Computed values

## TiFeIrGa (F-43m), Pd substituting for Ir, 1 in 8
r2SCAN+rVV10 results
remark: doubtful
net spin moment of the cell: 1.094 μB
largest spin moment on one atom: 1.154 μB

## ordered Mg₀.₅Zn₀.₅S₀.₅Se₀.₅ (Cm), P_Se (next to 4 Zn), P doping level: 11.1%
GGA-PBEsol results
remark: doubtful
net spin moment of the cell: 0.000 μB
largest spin moment on one atom: 0.000 μB

## ordered CdSe₀.₂₅Te₀.₇₅ (Pc), V_Cd⁰ (site 1 of 4), 32 atoms per supercell
GGA-PBEsol results
remark: doubtful
net spin moment of the cell: 0.431 μB
largest spin moment on one atom: 0.059 μB

## Ca₃NbN₃ (Cmcm), O_N (6-fold site), 1 in every 12 substituted
r²SCAN results
remark: doubtful: the moment doesn't fit the electron count, so bands are partly filled on this k-mesh
net spin moment of the cell: 0.602 μB
largest spin moment on one atom: 0.030 μB

## SrPb₃Te₄ (Cmmm), V_Sr⁰, 32 atoms per supercell
r2SCANh results
remark: doubtful
net spin moment of the cell: 0.250 μB
largest spin moment on one atom: 0.097 μB

## Fe3Se4 (R-3), Al substituting for Fe, 1 in 12
HSE06 results
net spin moment of the cell: 25 μB
largest spin moment on one atom: 2.772 μB

## 4H-carborundum, Li_Si (site 1 of 2), 1 in every 16 substituted
r²SCAN results
remark: doubtful: the moment doesn't fit the electron count, so bands are partly filled on this k-mesh
net spin moment of the cell: 1.812 μB
largest spin moment on one atom: 0.225 μB

## CdCN₂ (cadmium carbodiimide) (R3̄m), Fe_Cd, 1 in every 13 substituted
r²SCAN results
net spin moment of the cell: 4 μB
largest spin moment on one atom: 3.567 μB